First-principles data

According to transition-state theory on r²SCAN+rVV10, the reaction C6H5FN* + H* → FC6H4NH2 at a full inhibitor layer of FC6H4NH2 (bound by FC6H4NH2 + OH* → C6H5NF* + H2O; 3.6 per nm²) on OH-terminated amorphous Al2O3 (7.2 OH nm⁻²) (1.11 nm² cell) (remark: this method missed its lab check on layers' densities and losses; one patch of a glass that a learned potential made; the loss may only thin the layer; the slab has a lower form) has a log10 of the net rate per site in s⁻¹, ignoring competing reactions (150 °C) of 3.6, a log10 of the net rate per site in s⁻¹, ignoring competing reactions (250 °C) of 5.7, a log10 of the net rate per site in s⁻¹, ignoring competing reactions (350 °C) of 6.9 and a log10 of the net rate per site in s⁻¹, ignoring competing reactions (450 °C) of 7.7.

At the rev-vdW-DF2//r²SCAN+rVV10 level, the reaction C5H5* + H* → CpH (ligand's removal by adsorbed hydrogen; following CpH → C5H5* + H*) on W(110) surface, no adsorbates or surface termination groups (1.13 nm² cell) (remark: not checked against measurements) shows an activation barrier of 0.90 eV, a reverse barrier (from the adsorbed products) of 0.15 eV and an overall barrier (largest rise from any state to a later one, desorption included) of 3.19 eV.

According to r²SCAN+rVV10, the reaction SiHCl3(g) → SiHCl2* + Cl* (dissociative adsorption; SiHCl2 goes to the Ge atom and Cl to the Si atom) at two neighbouring rebonded atoms at a step's foot (bare Si and bare Ge) on H-covered Si(001)-(2×1) with rebonded SB step edges, apart from the reacting sites (4.73 nm² cell) has a Si-Ge distance at the transition state (a bond that the reaction forms) of 3.05 Å, a Cl-Si distance at the transition state (a bond that the reaction forms) of 2.51 Å, a Si-Cl distance at the transition state (a bond that the reaction breaks) of 2.16 Å and a lower bound on the transition state's imaginary frequency of 97 cm-1.

According to r²SCAN ΔSCF on r²SCAN+rVV10 geometries, a Si atom (in Cl2HSi; bonded to H and 2 Cl, and to O of the surface) of the adsorbed product of the step O-H* + SiHCl3 → O-SiHCl2* + HCl on amorphous SiO2 with a surface OH density of 4.1 nm⁻² (coverage 0.69 per nm²) (remark: its lab check passed, but had no case like this; one small patch, and a learned potential made the glass; the surface is metastable, as it has a lower form; the product may have lower forms) has a core-level Si 2p3/2 binding energy (from the vacuum level of the adsorbate-free surface, calibrated to one measured line) of 109.06 eV, a core-level Si 2p3/2 binding-energy shift (relative to the substrate's own line) of 0.20 eV, an initial-state part of the Si 2p3/2 shift (relative to the substrate's own line) of 0.28 eV and a final-state (screening) part of the Si 2p3/2 shift (relative to the substrate's own line) of -0.08 eV.

According to DFT-r2SCAN, polar orthorhombic (Pca21) HfO2 with Y on 12.5% of the cation sites and compensating vacancies on 3.12% of the O sites (stress-free, one quasi-random Hf28Y4O62 cell, uniform polarization reversal through the tetragonal structure) (remark: the same calculation in r2SCAN+rVV10 missed its lab check; real films switch at far lower fields) has an intrinsic coercive field from the path's steepest slope (forward) of 10.0 MV/cm and an intrinsic coercive field from the path's steepest slope (backward) of 2.8 MV/cm.

According to DFT-r2SCAN, a Zn atom (neighbours O at 1.95, 2.00 and 2.21 Å; H at 1.58 Å; nearest metal Ga at 3.11 Å; 1.58 Å from the defect) at interstitial H (charge -1; as H on metal; nearest metals Zn at 1.6 Å, Ga at 2.2 Å, Ga at 2.4 Å, Ga at 2.9 Å and Ga at 3.0 Å) in amorphous Ga-Zn oxide (Ga:Zn = 1:1) (remark: not checked against measurements; a learned potential made the glass; usually not the lowest form at this charge; without the cell's charged background, about 0.2 eV higher per unit of positive charge; with the core hole its sign may differ) has an initial-state Zn 1s binding-energy shift (relative to its element's mean in the defect-free film) of 0.47 eV and an initial-state Zn 1s binding-energy shift (relative to the same atom without the defect) of 0.09 eV.

According to RPBE//rev-vdW-DF2, TiBr4* dissociation to TiBr3* and Br* on C54-phase TiSi2(131) with mixed Si/Ti termination (indexed with a < b < c) (remark: this method puts whole depositions too far uphill) has a reaction energy (each species adsorbed separately) of -1.28 eV.

According to rev-vdW-DF2, gaseous Nb4Cl16F4 (from the crystal with space group P-1, 1 formula unit per primitive cell) has a dipole moment of 0.00 D, a mean Nb-Cl bond length of 2.293 Å and a mean Nb-F bond length of 2.094 Å.

At the DFT-PBEsol level, the band of the rock of CH3 bonded to Si (the highest in wavenumber of 3 such; 3 modes per cell) at the reacting site after the step O-H* + SiMe3(NMe2) → O-SiMe3* + HNMe2 on fully passivated Si(100)-2×1 with one OH on each dimer atom along one side of the row and one H on each along the other (1.2 nm² cell) (remark: not checked against measurements; the product may have lower forms) shows an infrared intensity (per cell, field normal to the surface) of 68 km/mol.

According to r²SCAN with semicore states, an In atom (bonded to 6 O at 2.11 to 2.36 Å) in amorphous In-Ga-Zn oxide (In:Ga:Zn = 4:2:3) (defect-free, quenched sample 1) (remark: such values missed their lab check, which had only other elements; a learned potential made the glass) has a quadrupole coupling C_Q of ¹¹⁵In of -228 MHz.

At the ωB97M-V//ωB97X-D3(BJ) level, the gas-phase dissociative electron attachment e⁻ + GaH(NEtMe) → Ga(NEtMe) + H⁻ (remark: not checked against measurements) shows a thermochemical threshold energy at 0 K of 0.50 eV.

According to r²SCAN+rVV10, one Ar atom in HfO2 glass (at one cell's lowest site, centred 1.68 Å from the nearest atom of the undisturbed glass, closest contact Ar to O 2.62 Å, at rest) (remark: a learned potential made the glass; bonds of the glass change) has a harmonic wavenumber of the guest with the glass held still (highest mode) of 230 cm-1, a harmonic wavenumber of the guest with the glass held still (2nd highest mode) of 180 cm-1 and a harmonic wavenumber of the guest with the glass held still (3rd highest mode) of 170 cm-1.

According to ωB97X-D3(BJ), gaseous SiH3(SMe) (name: (methanethiolato)silane) has a zero-point energy of 1.759 eV.

At the RPBE ΔSCF on r²SCAN+rVV10 geometries level, a surface Mo atom (bonded to 2 O and 10 Mo, and to N of the adsorbate; 1.1 Å below the adsorbate-free surface's top heavy atom) beside reacted imidazole (split into C3H3N2 (on Mo) and H (on Mo)) on Mo(110), with half a layer of O in threefold hollows (2×1) (coverage 0.89 per nm²) (remark: its lab check passed, but had no case like this; other products may be lower) shows a core-level Mo 3d5/2 binding energy (from the Fermi level, calibrated to one measured line) of 228.34 eV and a core-level Mo 3d5/2 binding-energy shift (relative to the substrate's own line) of 0.45 eV.

At the r²SCAN+rVV10 level, the reaction SiH3(NiPr2) → SiH2(NiPr2)* + H* (SiH3(NiPr2) = (diisopropylamino)silane) at a full inhibitor layer of aniline (bound by aniline → C6H6N* + ½ H2; 5.4 per nm²), less one molecule per cell, on bare (111) face of copper (1.48 nm² cell) (remark: not checked against measurements; from a constrained structure, not a true saddle) shows a transition-state energy (relative to the separated reactants) of 1.69 eV and an activation barrier (from the adsorbed state) of 2.08 eV.

At the scalar-relativistic Hartree-Fock level, a pair of neutral Fe and Ga atoms in vacuum (lowest electronic state found, relative to the separate atoms) (remark: not checked against measurements) shows an interaction energy (0.6 Å apart) of 679.2 eV, an interaction energy (0.7 Å apart) of 404.0 eV, an interaction energy (0.8 Å apart) of 252.9 eV, an interaction energy (0.9 Å apart) of 159.1 eV, an interaction energy (1 Å apart) of 100.6 eV and an interaction energy (1.1 Å apart) of 65.33 eV.